Calculated properties

crystal & symmetry & theory & remark & result & experimental value \\
\hline
Hg$_{3}$Bi$_{2}$S$_{2}$Cl$_{8}$ & C2/m, #12 & revTPSS & - & formation energy from the elements -0.74 eV per atom & - \\
ZnTmCsTe$_{3}$ & Cmcm, #63 & rVV10 & - & formation energy from the elements -1.07 eV per atom & - \\
cubic diamond (C) & - & BEEF-vdW & the same as without the splitting, since it has no polar mode & highest zone-center phonon frequency with LO-TO splitting 1299 cm-1 & zone-centre LO phonon = 1332 cm⁻¹ (diamond) \\
MoF$_{5}$ & C2/m, #12 & OFR2 & - & theoretical min. direct gap 0.56 eV & - \\